At the HSE06 + SOC level, hole transport in ordered Mg0.5Zn0.5Te (No. 160) shows a (S²σ/τ)_max at T = 300 K of 6.6 ×10¹⁰ W/(m K² s), a (S²σ/τ)_max at T = 600 K of 19 ×10¹⁰ W/(m K² s) and a (S²σ/τ)_max at T = 900 K of 32 ×10¹⁰ W/(m K² s).